Relaxed structures from a DFT study of interstitial F at the perfect 60° dislocation in Si (Fd-3m)

They can include metastable forms and reference structures, such as a clean host or a free molecule. Learned potentials proposed many of the starting structures, and made any amorphous part.

The defect in the dipole's cell (FSi576, charge -3), relaxed in r2SCAN:
577
Lattice="18.2425 -18.9558 -1.0481 21.6862 18.9558 0.6063 0 0 15.3992" pbc="T T T"
Si 23.809 -0.399 -0.211
Si 25.943 0.436 -0.239
Si 17.625 -2.765 -0.065
Si 19.848 -16.202 0.01
Si 22.123 -15.391 0.022
Si 20.054 -6.723 0.049
Si 22.265 -5.921 0.046
Si 15.475 -3.602 0.004
Si 22.113 -3.557 -0.04
Si 24.321 -2.732 -0.019
Si 15.486 -15.455 0.076
Si 15.647 -13.102 0.14
Si 22.292 -13.026 0.071
Si 17.853 -12.26 0.091
Si 24.56 -12.259 0.11
Si 17.898 -9.9 0.107
Si 24.606 -9.867 0.107
Si 20.108 -9.086 0.081
Si 13.499 -6.842 0.146
Si 26.852 -6.642 0.12
Si 15.641 -5.957 0.086
Si 29.106 -3.299 0.139
Si 11.289 -3.181 0.142
Si 13.545 -9.162 0.176
Si 26.858 -9.066 0.165
Si 29.101 -5.75 0.184
Si 11.345 -9.895 0.344
Si 10.883 -0.932 0.328
Si 31.541 -2.631 0.362
Si 9.121 -6.141 0.483
Si 38.817 -0.438 0.512
Si 6.904 -6.779 0.604
Si 9.131 -3.854 0.589
Si 32.14 -0.308 0.564
Si 34.456 0.372 0.556
Si 34.946 2.703 0.746
Si 4.967 -2.735 0.756
Si 30.798 3.818 0.905
Si 33.035 6.752 0.884
Si 5.423 -0.401 0.968
Si 7.697 0.32 1.035
Si 1.151 0.417 0.972
Si 29.011 0.949 0.956
Si 30.821 6.106 1.002
Si 8.403 2.626 1.132
Si 28.597 9.869 1.14
Si 28.624 3.174 1.286
Si 10.84 3.293 1.339
Si 10.846 5.747 1.294
Si 26.444 6.819 1.33
Si 13.089 9.06 1.313
Si 26.396 9.138 1.305
Si 24.287 13.075 1.348
Si 17.678 5.906 1.428
Si 24.302 5.934 1.386
Si 13.095 6.636 1.356
Si 19.89 6.704 1.425
Si 19.834 9.066 1.398
Si 15.343 9.856 1.373
Si 22.044 9.876 1.373
Si 15.389 12.247 1.374
Si 22.084 12.234 1.395
Si 17.658 13.011 1.414
Si 24.434 15.427 1.418
Si 15.623 2.721 1.49
Si 22.318 2.747 1.529
Si 17.832 3.541 1.508
Si 24.47 3.581 1.457
Si 17.83 15.375 1.466
Si 20.106 16.182 1.476
Si 13.972 -0.462 1.67
Si 20.544 -0.413 1.718
Si 27.188 -0.262 1.679
Si 16.111 0.383 1.657
Si 22.722 0.404 1.718
Si 18.781 -15.401 1.947
Si 18.758 -3.57 1.876
Si 25.565 -3.481 1.936
Si 14.371 -2.813 1.924
Si 20.944 -2.761 1.863
Si 16.55 -16.252 1.972
Si 18.951 -13.042 2.003
Si 21.185 -12.231 1.997
Si 21.234 -9.865 2.005
Si 16.797 -9.111 2.037
Si 23.47 -9.069 2.021
Si 16.739 -6.754 2.011
Si 23.433 -6.69 1.982
Si 18.923 -5.932 1.965
Si 25.667 -5.868 2.02
Si 12.356 -3.911 2.046
Si 27.803 -2.574 1.991
Si 14.574 -12.292 2.072
Si 14.613 -9.949 2.097
Si 27.983 -9.915 2.109
Si 30.235 -6.614 2.135
Si 12.433 -6.194 2.122
Si 32.523 -5.883 2.248
Si 10.239 -9.169 2.306
Si 32.65 -3.5 2.291
Si 10.225 -6.867 2.367
Si 34.991 -2.771 2.351
Si 35.538 -0.447 2.44
Si 30.957 0.613 2.443
Si 8.11 -2.945 2.549
Si 37.795 0.368 2.454
Si 5.854 -5.953 2.552
Si 5.918 -3.624 2.649
Si 33.918 3.552 2.687
Si 10.836 -0.9 2.774
Si 31.7 2.851 2.774
Si 34.051 5.896 2.779
Si 2.191 -0.395 2.9
Si 4.468 0.42 2.938
Si 8.558 -0.661 2.955
Si 4.967 2.752 2.994
Si 29.728 6.819 2.974
Si 29.699 9.124 3.035
Si 7.305 3.477 3.059
Si 7.431 5.866 3.092
Si 27.562 6.032 3.23
Si 9.715 6.607 3.195
Si 11.967 9.909 3.219
Si 25.306 9.942 3.223
Si 12.147 2.623 3.319
Si 27.668 3.703 3.349
Si 14.286 5.873 3.302
Si 16.52 6.685 3.341
Si 23.195 6.726 3.31
Si 16.479 9.063 3.307
Si 23.135 9.081 3.29
Si 18.716 9.851 3.323
Si 18.764 12.217 3.336
Si 25.332 12.269 3.259
Si 20.999 13.025 3.331
Si 25.571 2.796 3.4
Si 14.394 3.49 3.379
Si 21.182 3.554 3.436
Si 21.011 5.912 3.356
Si 21.175 15.383 3.391
Si 23.409 16.229 3.372
F 29.663 0.145 3.465
Si 12.683 0.302 3.497
Si 18.997 2.744 3.454
Si 17.222 -0.426 3.624
Si 19.387 0.397 3.614
Si 26.125 0.49 3.641
Si 23.952 -0.382 3.663
Si 15.486 -3.607 3.849
Si 22.121 -3.548 3.809
Si 17.634 -2.77 3.791
Si 24.337 -2.731 3.828
Si 19.848 -16.197 3.862
Si 15.497 -15.442 3.905
Si 22.12 -15.382 3.871
Si 22.292 -13.02 3.92
Si 17.86 -12.255 3.936
Si 20.112 -9.082 3.928
Si 20.059 -6.717 3.894
Si 15.64 -5.963 3.94
Si 22.272 -5.915 3.893
Si 11.211 -3.001 3.856
Si 15.652 -13.089 3.974
Si 24.559 -12.252 3.957
Si 17.901 -9.895 3.954
Si 24.608 -9.862 3.954
Si 26.861 -9.061 4.013
Si 13.512 -6.881 4.049
Si 26.858 -6.635 3.967
Si 29.106 -5.737 4.029
Si 29.121 -3.279 3.974
Si 13.548 -9.193 4.054
Si 11.342 -9.917 4.198
Si 31.564 -2.623 4.213
Si 32.236 -0.301 4.244
Si 9.13 -6.096 4.319
Si 6.913 -6.753 4.445
Si 9.122 -3.795 4.413
Si 38.823 -0.444 4.373
Si 34.521 0.386 4.37
Si 4.991 -2.735 4.622
Si 34.959 2.722 4.568
Si 33.025 6.727 4.738
Si 1.135 0.425 4.82
Si 30.817 3.776 4.774
Si 5.523 -0.412 4.86
Si 30.808 6.075 4.867
Si 7.867 0.298 4.972
Si 8.434 2.632 4.992
Si 28.6 9.892 4.983
Si 10.851 5.751 5.148
Si 26.435 6.853 5.118
Si 26.394 9.166 5.121
Si 10.854 3.3 5.196
Si 24.304 5.941 5.23
Si 13.098 6.637 5.207
Si 13.09 9.061 5.163
Si 19.833 9.065 5.249
Si 15.343 9.854 5.225
Si 22.044 9.876 5.223
Si 15.39 12.243 5.229
Si 22.085 12.236 5.247
Si 24.291 13.073 5.208
Si 15.611 2.721 5.337
Si 28.735 2.967 5.317
Si 24.459 3.586 5.314
Si 17.674 5.902 5.279
Si 19.887 6.701 5.277
Si 17.658 13.006 5.266
Si 17.832 15.367 5.318
Si 24.449 15.427 5.282
Si 20.104 16.179 5.327
Si 22.311 2.752 5.373
Si 17.828 3.535 5.357
Si 13.838 -0.506 5.493
Si 20.561 -0.413 5.546
Si 16.006 0.372 5.491
Si 22.727 0.409 5.531
Si 18.765 -3.571 5.729
Si 20.949 -2.76 5.712
Si 27.282 -0.3 5.654
Si 16.54 -16.246 5.818
Si 18.777 -15.403 5.798
Si 21.183 -12.233 5.848
Si 23.429 -6.695 5.832
Si 18.934 -5.93 5.816
Si 12.285 -3.743 5.809
Si 25.56 -3.495 5.787
Si 14.373 -2.816 5.76
Si 27.809 -2.622 5.845
Si 18.948 -13.044 5.853
Si 14.611 -12.288 5.926
Si 21.231 -9.867 5.855
Si 16.81 -9.101 5.887
Si 23.468 -9.074 5.871
Si 16.751 -6.746 5.861
Si 12.385 -6.07 5.938
Si 25.664 -5.878 5.87
Si 14.638 -9.96 5.956
Si 27.983 -9.91 5.958
Si 30.237 -6.609 5.981
Si 10.243 -9.151 6.146
Si 32.525 -5.882 6.102
Si 32.657 -3.498 6.137
Si 10.217 -6.846 6.205
Si 34.996 -2.77 6.202
Si 31.44 0.627 6.235
Si 35.535 -0.444 6.291
Si 37.798 0.37 6.312
Si 5.87 -5.949 6.407
Si 8.169 -2.945 6.423
Si 29.15 0.865 6.397
Si 5.961 -3.616 6.513
Si 34.026 3.606 6.541
Si 31.837 2.92 6.636
Si 34.09 5.935 6.632
Si 2.171 -0.389 6.731
Si 4.428 0.434 6.748
Si 4.967 2.758 6.837
Si 29.715 6.847 6.816
Si 8.756 -0.719 6.914
Si 7.305 3.493 6.9
Si 7.431 5.877 6.937
Si 29.701 9.148 6.877
Si 27.509 6.168 7.048
Si 9.715 6.614 7.043
Si 27.586 3.883 7.115
Si 23.139 9.085 7.14
Si 11.968 9.913 7.068
Si 25.322 9.918 7.077
Si 25.349 12.257 7.111
Si 12.149 2.592 7.177
Si 25.568 2.795 7.242
Si 14.39 3.48 7.231
Si 14.282 5.865 7.154
Si 21.017 5.912 7.205
Si 16.516 6.679 7.191
Si 23.202 6.731 7.159
Si 16.477 9.057 7.158
Si 18.713 9.849 7.173
Si 18.761 12.213 7.188
Si 20.994 13.022 7.181
Si 21.168 15.38 7.241
Si 23.394 16.235 7.214
Si 18.998 2.744 7.302
Si 21.183 3.552 7.287
Si 17.22 -0.422 7.437
Si 12.744 0.275 7.421
Si 19.397 0.397 7.44
Si 23.836 -0.396 7.501
Si 25.979 0.445 7.477
Si 17.626 -2.764 7.634
Si 19.851 -16.201 7.713
Si 22.125 -15.39 7.723
Si 20.057 -6.72 7.747
Si 22.268 -5.92 7.744
Si 15.475 -3.601 7.703
Si 22.115 -3.555 7.659
Si 24.325 -2.733 7.675
Si 15.513 -15.446 7.773
Si 15.658 -13.093 7.837
Si 22.293 -13.025 7.771
Si 17.862 -12.255 7.79
Si 24.56 -12.258 7.81
Si 17.902 -9.895 7.806
Si 24.607 -9.866 7.806
Si 20.112 -9.083 7.78
Si 13.5 -6.839 7.844
Si 26.854 -6.64 7.818
Si 15.642 -5.955 7.785
Si 29.111 -3.296 7.832
Si 11.288 -3.18 7.841
Si 13.547 -9.159 7.875
Si 26.859 -9.065 7.864
Si 29.105 -5.75 7.882
Si 11.346 -9.889 8.042
Si 10.881 -0.931 8.026
Si 31.555 -2.632 8.057
Si 9.121 -6.141 8.181
Si 38.833 -0.442 8.233
Si 32.255 -0.321 8.182
Si 34.536 0.383 8.236
Si 6.903 -6.776 8.303
Si 9.131 -3.853 8.287
Si 34.979 2.72 8.436
Si 4.966 -2.734 8.456
Si 30.815 3.834 8.591
Si 33.038 6.759 8.58
Si 5.421 -0.4 8.67
Si 7.695 0.32 8.735
Si 1.16 0.417 8.684
Si 30.82 6.121 8.7
Si 29.076 0.909 8.844
Si 8.402 2.626 8.832
Si 28.595 9.872 8.839
Si 28.655 3.158 9.017
Si 10.839 3.293 9.038
Si 10.845 5.747 8.993
Si 26.438 6.828 9.019
Si 13.089 9.058 9.012
Si 26.393 9.145 8.998
Si 24.285 13.078 9.045
Si 17.677 5.906 9.127
Si 24.298 5.938 9.084
Si 13.095 6.634 9.056
Si 19.888 6.705 9.123
Si 19.833 9.067 9.097
Si 15.344 9.849 9.076
Si 22.042 9.877 9.071
Si 15.392 12.238 9.079
Si 22.083 12.236 9.094
Si 17.659 13.006 9.118
Si 24.433 15.429 9.117
Si 15.621 2.722 9.188
Si 22.311 2.749 9.229
Si 17.83 3.541 9.205
Si 24.461 3.584 9.158
Si 17.834 15.37 9.172
Si 20.109 16.181 9.182
Si 13.97 -0.461 9.368
Si 20.538 -0.414 9.412
Si 27.197 -0.286 9.429
Si 16.109 0.384 9.354
Si 22.714 0.405 9.413
Si 18.758 -3.569 9.575
Si 25.554 -3.489 9.636
Si 14.37 -2.813 9.623
Si 20.943 -2.76 9.561
Si 16.552 -16.252 9.677
Si 18.783 -15.401 9.65
Si 18.951 -13.042 9.704
Si 21.185 -12.231 9.697
Si 21.233 -9.865 9.705
Si 16.804 -9.104 9.736
Si 23.469 -9.072 9.721
Si 16.741 -6.749 9.71
Si 23.43 -6.693 9.682
Si 18.925 -5.929 9.664
Si 25.664 -5.875 9.719
Si 12.356 -3.91 9.745
Si 27.796 -2.601 9.691
Si 14.592 -12.275 9.77
Si 14.62 -9.936 9.796
Si 27.982 -9.916 9.808
Si 30.234 -6.619 9.833
Si 12.433 -6.193 9.822
Si 32.52 -5.887 9.948
Si 10.24 -9.166 10.006
Si 32.644 -3.502 9.989
Si 31.185 0.7 10.002
Si 10.226 -6.864 10.066
Si 34.987 -2.772 10.054
Si 8.11 -2.945 10.248
Si 35.526 -0.447 10.158
Si 37.788 0.369 10.167
Si 5.854 -5.953 10.252
Si 5.919 -3.623 10.349
Si 33.977 3.598 10.378
Si 10.837 -0.899 10.472
Si 31.767 2.933 10.466
Si 34.07 5.931 10.477
Si 2.195 -0.396 10.61
Si 4.47 0.42 10.642
Si 8.558 -0.66 10.655
Si 4.967 2.751 10.697
Si 29.725 6.828 10.674
Si 29.698 9.131 10.734
Si 7.305 3.477 10.76
Si 7.431 5.865 10.792
Si 27.549 6.065 10.923
Si 9.715 6.606 10.895
Si 11.966 9.905 10.918
Si 25.302 9.949 10.916
Si 12.147 2.623 11.018
Si 27.643 3.744 11.03
Si 14.286 5.873 11.002
Si 16.521 6.681 11.042
Si 23.191 6.73 11.008
Si 16.481 9.058 11.01
Si 23.133 9.084 10.989
Si 18.716 9.849 11.025
Si 18.765 12.215 11.039
Si 25.33 12.274 10.955
Si 21 13.023 11.033
Si 25.562 2.8 11.097
Si 14.394 3.49 11.079
Si 21.174 3.558 11.134
Si 21.007 5.915 11.054
Si 21.176 15.381 11.096
Si 23.41 16.228 11.074
Si 12.684 0.302 11.196
Si 18.992 2.745 11.151
Si 17.217 -0.427 11.321
Si 19.379 0.397 11.308
Si 26.082 0.484 11.345
Si 23.917 -0.387 11.36
Si 15.486 -3.606 11.548
Si 22.114 -3.551 11.508
Si 17.633 -2.77 11.491
Si 24.33 -2.734 11.53
Si 19.846 -16.199 11.566
Si 15.49 -15.448 11.608
Si 22.118 -15.383 11.573
Si 22.29 -13.021 11.621
Si 17.857 -12.258 11.637
Si 20.11 -9.084 11.628
Si 20.056 -6.719 11.594
Si 15.641 -5.961 11.64
Si 22.269 -5.918 11.593
Si 11.212 -3.001 11.556
Si 15.649 -13.091 11.676
Si 24.557 -12.255 11.657
Si 17.899 -9.897 11.655
Si 24.605 -9.865 11.654
Si 26.857 -9.067 11.713
Si 13.513 -6.878 11.749
Si 26.848 -6.643 11.668
Si 29.097 -5.758 11.728
Si 29.092 -3.308 11.676
Si 13.551 -9.19 11.755
Si 11.344 -9.911 11.898
Si 31.517 -2.643 11.897
Si 32.077 -0.308 11.949
Si 9.131 -6.095 12.02
Si 34.422 0.392 12.045
Si 6.914 -6.752 12.145
Si 9.123 -3.794 12.113
Si 38.811 -0.444 12.083
Si 4.993 -2.736 12.323
Si 34.945 2.718 12.272
Si 33.029 6.736 12.44
Si 1.128 0.423 12.525
Si 30.818 3.787 12.472
Si 5.528 -0.413 12.561
Si 30.813 6.084 12.563
Si 7.87 0.298 12.673
Si 8.435 2.632 12.693
Si 28.6 9.893 12.684
Si 10.851 5.75 12.847
Si 26.421 6.876 12.812
Si 26.388 9.183 12.817
Si 10.855 3.3 12.896
Si 24.298 5.946 12.927
Si 13.099 6.635 12.907
Si 13.09 9.059 12.863
Si 19.834 9.064 12.95
Si 15.343 9.853 12.925
Si 22.044 9.875 12.924
Si 15.389 12.243 12.928
Si 22.086 12.234 12.948
Si 24.293 13.07 12.909
Si 15.611 2.721 13.037
Si 28.707 3.029 12.977
Si 24.45 3.591 13.01
Si 17.675 5.9 12.98
Si 19.888 6.701 12.978
Si 17.657 13.006 12.966
Si 17.827 15.369 13.022
Si 24.452 15.424 12.982
Si 20.099 16.178 13.028
Si 22.302 2.756 13.068
Si 17.828 3.534 13.059
Si 13.839 -0.506 13.193
Si 20.543 -0.415 13.241
Si 16.006 0.372 13.191
Si 22.702 0.412 13.227
Si 27.221 -0.323 13.327
Si 18.762 -3.574 13.429
Si 20.945 -2.761 13.412
Si 16.525 -16.249 13.523
Si 18.766 -15.406 13.499
Si 21.179 -12.236 13.548
Si 23.424 -6.699 13.533
Si 18.932 -5.932 13.516
Si 12.285 -3.743 13.509
Si 25.548 -3.501 13.491
Si 14.373 -2.816 13.461
Si 27.795 -2.633 13.549
Si 18.942 -13.047 13.555
Si 14.604 -12.294 13.627
Si 21.228 -9.869 13.556
Si 16.806 -9.104 13.587
Si 23.465 -9.078 13.571
Si 16.749 -6.748 13.561
Si 12.385 -6.07 13.639
Si 25.658 -5.884 13.573
Si 14.635 -9.965 13.657
Si 27.982 -9.911 13.658
Si 30.232 -6.612 13.684
Si 10.243 -9.151 13.848
Si 32.518 -5.874 13.793
Si 32.638 -3.485 13.837
Si 10.217 -6.846 13.906
Si 34.977 -2.765 13.898
Si 35.449 -0.429 13.986
Si 37.744 0.374 14.002
Si 31.349 0.628 13.967
Si 29.057 0.919 13.983
Si 5.871 -5.95 14.108
Si 8.171 -2.945 14.123
Si 5.963 -3.617 14.213
Si 34.004 3.595 14.245
Si 31.809 2.916 14.341
Si 34.082 5.927 14.334
Si 2.174 -0.392 14.429
Si 4.43 0.433 14.446
Si 4.968 2.757 14.536
Si 29.715 6.841 14.518
Si 8.759 -0.72 14.614
Si 7.306 3.493 14.599
Si 7.431 5.876 14.637
Si 29.702 9.143 14.577
Si 27.496 6.196 14.738
Si 9.715 6.613 14.743
Si 27.559 3.919 14.797
Si 23.14 9.083 14.841
Si 11.967 9.911 14.768
Si 25.323 9.917 14.783
Si 25.35 12.255 14.814
Si 12.15 2.592 14.877
Si 25.561 2.792 14.927
Si 14.391 3.479 14.933
Si 14.282 5.865 14.855
Si 21.018 5.912 14.906
Si 16.517 6.679 14.891
Si 23.203 6.73 14.861
Si 16.477 9.057 14.857
Si 18.713 9.848 14.873
Si 18.762 12.213 14.887
Si 20.995 13.02 14.88
Si 21.168 15.378 14.939
Si 23.395 16.232 14.913
Si 19 2.743 15.004
Si 21.185 3.552 14.989
Si 17.22 -0.422 15.14
Si 12.746 0.275 15.123
Si 19.398 0.396 15.144
